Simulation summary

HSE06 run on rhombohedral Sc4Ir3Ag (space group R-3m), (11-20) slab, slab thickness = 11.4 Å finished: calculated energy gap = 0.00 eV
mTASK run on TaOI2 (space group C2/m), sheet, 2 layers finished: calculated energy gap = 1.58 eV